## O-deficient site (V_O) with added H close to the a-Hf0.5Zr0.5O2/a-SiO2 interface, 1.2 Å from interface 1 on the amorphous Hf0.5Zr0.5O2 side
HISS results
remark: one site in one model; a metastable level in HSE06; the passivant doesn't stay bonded at the defect; the same calculation in HSE06 missed its lab check
(+2/+1) charge transition level above the VBM of amorphous Hf0.5Zr0.5O2: 2.14 eV